DFT results

We ran r2SCAN+rVV10, against HSE06's band edges on P_{S} in BeZn2S3 (Cc) and found that its depth of the deepest CTL from the closest band edge is 1.11 eV, its acceptor level position above E_v is 1.11 eV, its defect capture barrier E_b (classical) is 5.49 eV and its acceptor PL peak energy is 2.85 eV.
When Ge on Ga's site in ZnGaSnSb3 (Imm2) is calculated with a hydrogen-like model (on r2SCAN+rVV10's band mass) (remark: a hydrogen-like estimate), the depth of the deepest CTL from the closest band edge is 0.00 eV and the germanium donor binding energy is 0.00 eV.
We ran r2SCAN, against HSE06's band edges on O vacancy in AgIn8GaAl6O24 (P-6m2) and found that its depth of the deepest CTL from the closest band edge is 0.80 eV.
When Mg on Al's site in Al4Sb2Te2Se (Cm) is calculated with r2SCAN+rVV10, against HSE06's band edges, the depth of the deepest CTL from the closest band edge is 0.46 eV and the magnesium acceptor ionization energy is 0.46 eV.
We ran r2SCAN+rVV10, against HSE06's band edges on Li_{Mg} in Mg3TeSe2 (Cc) and found that its depth of the deepest CTL from the closest band edge is 1.10 eV and its depth of the impurity acceptor level above the top of the valence band is 1.10 eV.
When Na on Ca's site in K3Ca12Bi4Se3Br9 (R32) is calculated with r2SCAN, against HSE06's band edges, the depth of the deepest CTL from the closest band edge is 0.67 eV, the acceptor level position above E_v is 0.67 eV, the defect capture barrier E_b (classical) is 0.20 eV and the acceptor PL peak energy is 0.63 eV.
We ran r2SCAN+rVV10, against HSE06's band edges on H_{i} in SnAgNaTe2 (Pnma) and found that its depth of the deepest CTL from the closest band edge is 0.29 eV, its donor transition level below the conduction band minimum is 0.62 eV, its acceptor level position above E_v is 0.29 eV and its formation energy of H_i⁺ at the VBM is 1.52 eV.
When Tc_{Hg} in ordered Mg0.25Hg0.75Se (P-43m) is calculated with r2SCAN+rVV10, against HSE06's band edges, the depth of the deepest CTL from the closest band edge is 0.31 eV.
When Zn_{La} in Mg3LaSb3 (R-3) is calculated with a hydrogen-like model (on r2SCAN+rVV10's band mass) (remark: a hydrogen-like estimate), the depth of the deepest CTL from the closest band edge is 0.01 eV and the zinc acceptor ionization energy is 0.01 eV.
When interstitial H in LiBeSb (P4/nmm) is calculated with a hydrogen-like model (on r2SCAN's band mass) (remark: a hydrogen-like estimate), the depth of the deepest CTL from the closest band edge is 0.01 eV and the acceptor level position above E_v is 0.01 eV.
We ran r2SCAN, against HSE06's band edges on Zn_{Ga} in Ga4In2O9 (P-3c1) and found that its depth of the deepest CTL from the closest band edge is 1.09 eV and its depth of the impurity acceptor level above the top of the valence band is 1.09 eV.
We ran r2SCAN+rVV10, against HSE06's band edges on interstitial H in BeTe (P42/mnm) and found that its depth of the deepest CTL from the closest band edge is 0.69 eV, its donor transition level below the conduction band minimum is 1.94 eV, its acceptor level position above E_v is 0.69 eV and its formation energy of H_i⁺ at the VBM is 1.32 eV.
When F_{i} in tantalum pentoxide (Pmmn) is calculated with r2SCAN, against HSE06's band edges, the depth of the deepest CTL from the closest band edge is 0.62 eV and the acceptor level position above E_v is 0.62 eV.
We ran r2SCAN+rVV10, against HSE06's band edges on Li_{Mg} in HfPd5Mg6Br36 (C2) and found that its depth of the deepest CTL from the closest band edge is 0.85 eV and its acceptor level position above E_v is 0.85 eV.
We ran a hydrogen-like model (on r2SCAN's band mass) on H_{i} in SnCa4Se2S3 (P4/nmm) (remark: a hydrogen-like estimate) and found that its depth of the deepest CTL from the closest band edge is 0.00 eV and its acceptor level position above E_v is 0.00 eV.
We ran r2SCAN+rVV10, against HSE06's band edges on N_{S} in germanium disulfide (P4_2/nmc) and found that its depth of the deepest CTL from the closest band edge is 0.97 eV and its E_A − E_V for N is 0.97 eV.